First-principles data

Q: What does r2SCAN+SOC give for CB electrons in Cu2HgGeSe2S2 (space group C2, monoclinic) (remark: The undoped crystal's own electrons and holes change the coefficient by 10 μV/K or more up to 10¹⁸ per cm³ at 300 K, up to 10¹⁹ at 600 K and up to 10¹⁹ at 900 K, and the second set's often at heavier doping and lower temperature too. Those values hang on the gap, and on giving electrons and holes the same relaxation time. r2SCAN usually makes a gap too narrow. HSE06 gives these bands a gap of 0.74 eV)?
A: The Seebeck coefficient at 900 K (doping 1e+18 per cm³) is -73 μV/K, the Seebeck coefficient at 900 K (doping 1e+19 per cm³) is -103 μV/K and the Seebeck coefficient at 900 K (doping 1e+20 per cm³) is -122 μV/K.

Task: estimate the r2SCAN+SOC result for holes in HfV2O7 (space group Pa-3) (remark: The holes are so heavy that they may hop rather than move in bands, which the calculation assumes).
Answer: Seebeck coefficient at 900 K (doping 1e+18 per cm³) 838 μV/K, Seebeck coefficient at 900 K (doping 1e+19 per cm³) 640 μV/K, Seebeck coefficient at 900 K (doping 1e+20 per cm³) 441 μV/K and Seebeck coefficient at 900 K (doping 1e+21 per cm³) 241 μV/K

Task: estimate the r2SCAN+SOC result for p-type conduction in Ba2Sc2(B2O5)(BO3)2 (space group C2/c, monoclinic).
Answer: Seebeck coefficient at 900 K (doping 1e+18 per cm³) 767 μV/K, Seebeck coefficient at 900 K (doping 1e+19 per cm³) 569 μV/K, Seebeck coefficient at 900 K (doping 1e+20 per cm³) 370 μV/K and Seebeck coefficient at 900 K (doping 1e+21 per cm³) 170 μV/K

Task: estimate the HSE06+SOC result for holes in L-SbOF (space group Pnma).
Answer: Seebeck coefficient at 900 K (doping 1e+18 per cm³) 666 μV/K, Seebeck coefficient at 900 K (doping 1e+19 per cm³) 468 μV/K, Seebeck coefficient at 900 K (doping 1e+20 per cm³) 273 μV/K and Seebeck coefficient at 900 K (doping 1e+21 per cm³) 103 μV/K

Task: estimate the r2SCAN+SOC result for p-type conduction in Ba3Sc2O5F2 (space group I4/mmm, tetragonal).
Answer: Seebeck coefficient at 900 K (doping 1e+18 per cm³) 774 μV/K, Seebeck coefficient at 900 K (doping 1e+19 per cm³) 576 μV/K, Seebeck coefficient at 900 K (doping 1e+20 per cm³) 378 μV/K and Seebeck coefficient at 900 K (doping 1e+21 per cm³) 193 μV/K

Q: What does r2SCAN+SOC give for p-type conduction in Ruddlesden-Popper Rb3Cd2Cl7?
A: The Seebeck coefficient at 900 K (doping 1e+18 per cm³) is 783 μV/K, the Seebeck coefficient at 900 K (doping 1e+19 per cm³) is 584 μV/K, the Seebeck coefficient at 900 K (doping 1e+20 per cm³) is 386 μV/K and the Seebeck coefficient at 900 K (doping 1e+21 per cm³) is 183 μV/K.

Task: estimate the HSE06+SOC result for CB electrons in WMo2Se2S4 (space group P3m1, trigonal).
Answer: Seebeck coefficient at 900 K (doping 1e+18 per cm³) -572 μV/K, Seebeck coefficient at 900 K (doping 1e+19 per cm³) -395 μV/K, Seebeck coefficient at 900 K (doping 1e+20 per cm³) -202 μV/K and Seebeck coefficient at 900 K (doping 1e+21 per cm³) -93 μV/K

Task: estimate the r2SCAN+SOC result for CB electrons in BiAlTeO6 (space group P-31c, trigonal).
Answer: Seebeck coefficient at 900 K (doping 1e+18 per cm³) -607 μV/K, Seebeck coefficient at 900 K (doping 1e+19 per cm³) -411 μV/K, Seebeck coefficient at 900 K (doping 1e+20 per cm³) -233 μV/K and Seebeck coefficient at 900 K (doping 1e+21 per cm³) -105 μV/K

Task: estimate the HSE06+SOC result for holes in TaTc (space group Pm-3m).
Answer: Seebeck coefficient at 900 K (doping 1e+18 per cm³) 10 μV/K, Seebeck coefficient at 900 K (doping 1e+19 per cm³) 10 μV/K, Seebeck coefficient at 900 K (doping 1e+20 per cm³) 10 μV/K and Seebeck coefficient at 900 K (doping 1e+21 per cm³) 10 μV/K

Task: estimate the HSE06+SOC result for CB electrons in barium gallate (BaGa2O4) (space group Ama2, orthorhombic).
Answer: Seebeck coefficient at 900 K (doping 1e+18 per cm³) -516 μV/K, Seebeck coefficient at 900 K (doping 1e+19 per cm³) -319 μV/K and Seebeck coefficient at 900 K (doping 1e+20 per cm³) -141 μV/K

Task: estimate the r2SCAN+SOC result for electrons in Rb7Au5O2 (space group Immm) (remark: The undoped crystal's own electrons and holes change the coefficient by 10 μV/K or more up to 10¹⁸ per cm³ at 900 K, and the second set's often at heavier doping and lower temperature too. Those values hang on the gap, and on giving electrons and holes the same relaxation time. r2SCAN usually makes a gap too narrow).
Answer: Seebeck coefficient at 900 K (doping 1e+18 per cm³) -432 μV/K, Seebeck coefficient at 900 K (doping 1e+19 per cm³) -355 μV/K, Seebeck coefficient at 900 K (doping 1e+20 per cm³) -189 μV/K and Seebeck coefficient at 900 K (doping 1e+21 per cm³) -67 μV/K

Task: estimate the r2SCAN+SOC result for p-type conduction in Ba4PtTi2O10 (space group Cmce, orthorhombic) (remark: The holes are so heavy that they may hop rather than move in bands, which the calculation assumes).
Answer: Seebeck coefficient at 900 K (doping 1e+18 per cm³) 776 μV/K, Seebeck coefficient at 900 K (doping 1e+19 per cm³) 577 μV/K, Seebeck coefficient at 900 K (doping 1e+20 per cm³) 378 μV/K and Seebeck coefficient at 900 K (doping 1e+21 per cm³) 175 μV/K

Task: estimate the r2SCAN+SOC result for electrons in CdGa4P4S (space group R3m).
Answer: Seebeck coefficient at 900 K (doping 1e+18 per cm³) -687 μV/K, Seebeck coefficient at 900 K (doping 1e+19 per cm³) -489 μV/K, Seebeck coefficient at 900 K (doping 1e+20 per cm³) -295 μV/K and Seebeck coefficient at 900 K (doping 1e+21 per cm³) -124 μV/K

Task: estimate the r2SCAN+SOC result for electrons in Ba2ScGaO5 (space group Imma).
Answer: Seebeck coefficient at 900 K (doping 1e+18 per cm³) -580 μV/K, Seebeck coefficient at 900 K (doping 1e+19 per cm³) -382 μV/K, Seebeck coefficient at 900 K (doping 1e+20 per cm³) -195 μV/K and Seebeck coefficient at 900 K (doping 1e+21 per cm³) -59 μV/K

Q: What does r2SCAN+SOC give for p-type conduction in C6H5NO7PbS (space group P-1, triclinic)?
A: The Seebeck coefficient at 900 K (doping 1e+18 per cm³) is 722 μV/K, the Seebeck coefficient at 900 K (doping 1e+19 per cm³) is 524 μV/K, the Seebeck coefficient at 900 K (doping 1e+20 per cm³) is 325 μV/K and the Seebeck coefficient at 900 K (doping 1e+21 per cm³) is 122 μV/K.

Q: What does HSE06+SOC give for holes in BaSr2O3 (space group Immm)?
A: The Seebeck coefficient at 900 K (doping 1e+18 per cm³) is 782 μV/K, the Seebeck coefficient at 900 K (doping 1e+19 per cm³) is 583 μV/K, the Seebeck coefficient at 900 K (doping 1e+20 per cm³) is 384 μV/K and the Seebeck coefficient at 900 K (doping 1e+21 per cm³) is 180 μV/K.

Task: estimate the HSE06+SOC result for holes in Cu3TaSe2S2 (space group Cmm2).
Answer: Seebeck coefficient at 900 K (doping 1e+18 per cm³) 712 μV/K, Seebeck coefficient at 900 K (doping 1e+19 per cm³) 514 μV/K, Seebeck coefficient at 900 K (doping 1e+20 per cm³) 323 μV/K and Seebeck coefficient at 900 K (doping 1e+21 per cm³) 153 μV/K

Q: What does HSE06+SOC give for CB electrons in Cu(C4H4N2)(SCN) (space group P21, monoclinic) (remark: The electrons are so heavy that they may hop rather than move in bands, which the calculation assumes)?
A: The Seebeck coefficient at 900 K (doping 1e+18 per cm³) is -812 μV/K, the Seebeck coefficient at 900 K (doping 1e+19 per cm³) is -614 μV/K, the Seebeck coefficient at 900 K (doping 1e+20 per cm³) is -415 μV/K and the Seebeck coefficient at 900 K (doping 1e+21 per cm³) is -213 μV/K.

Q: What does r2SCAN+SOC give for p-type conduction in orthorhombic lanthanum gallate?
A: The Seebeck coefficient at 900 K (doping 1e+18 per cm³) is 876 μV/K, the Seebeck coefficient at 900 K (doping 1e+19 per cm³) is 677 μV/K, the Seebeck coefficient at 900 K (doping 1e+20 per cm³) is 479 μV/K and the Seebeck coefficient at 900 K (doping 1e+21 per cm³) is 281 μV/K.

Task: estimate the HSE06+SOC result for p-type conduction in HgAsP (space group P3m1, trigonal).
Answer: Seebeck coefficient at 900 K (doping 1e+18 per cm³) -50 μV/K, Seebeck coefficient at 900 K (doping 1e+19 per cm³) 369 μV/K, Seebeck coefficient at 900 K (doping 1e+20 per cm³) 295 μV/K and Seebeck coefficient at 900 K (doping 1e+21 per cm³) 128 μV/K

Q: What does HSE06+SOC give for p-type conduction in BaAgAlF6 (space group P312, trigonal) (remark: The holes are so heavy that they may hop rather than move in bands, which the calculation assumes)?
A: The Seebeck coefficient at 900 K (doping 1e+18 per cm³) is 870 μV/K, the Seebeck coefficient at 900 K (doping 1e+19 per cm³) is 672 μV/K, the Seebeck coefficient at 900 K (doping 1e+20 per cm³) is 473 μV/K and the Seebeck coefficient at 900 K (doping 1e+21 per cm³) is 273 μV/K.

Task: estimate the HSE06+SOC result for p-type conduction in TaSbO5 (space group C2/c, monoclinic).
Answer: Seebeck coefficient at 900 K (doping 1e+18 per cm³) 752 μV/K, Seebeck coefficient at 900 K (doping 1e+19 per cm³) 554 μV/K, Seebeck coefficient at 900 K (doping 1e+20 per cm³) 358 μV/K and Seebeck coefficient at 900 K (doping 1e+21 per cm³) 181 μV/K

Q: What does HSE06+SOC give for CB electrons in BaCa2O3 (space group P-3m1, trigonal)?
A: The Seebeck coefficient at 900 K (doping 1e+18 per cm³) is -686 μV/K, the Seebeck coefficient at 900 K (doping 1e+19 per cm³) is -488 μV/K, the Seebeck coefficient at 900 K (doping 1e+20 per cm³) is -293 μV/K and the Seebeck coefficient at 900 K (doping 1e+21 per cm³) is -118 μV/K.

Task: estimate the r2SCAN+SOC result for p-type conduction in monoclinic lanthanum vanadate.
Answer: Seebeck coefficient at 900 K (doping 1e+18 per cm³) 810 μV/K, Seebeck coefficient at 900 K (doping 1e+19 per cm³) 612 μV/K, Seebeck coefficient at 900 K (doping 1e+20 per cm³) 414 μV/K and Seebeck coefficient at 900 K (doping 1e+21 per cm³) 219 μV/K